Calculated properties

Crystal & Symmetry & Functional & Result \\
\hline
Cd3(PO4)2 & P21/c & DFT-HSE06 & calculated bandgap 4.3 eV \\
chalcopyrite ZnGeSb$_2$ & - & Boltzmann equation in r2SCAN+rVV10 & r2SCAN BTE coherent share of κ$_{lat}$ at room temperature 0.85 %; κ$_L$,max/κ$_L$,min (r2SCAN+vdW, 300 K) 1.04; smallest principal value of the lattice thermal conductivity tensor at room temperature from r²SCAN with van der Waals interactions 16.27 W m⁻¹ K⁻¹; mean phonon Γ/ω (r2SCAN+vdW, 300 K) 0.6 %; average lattice thermal conductivity at room temperature from the Boltzmann transport equation with r2SCAN 16.73 W m⁻¹ K⁻¹ \\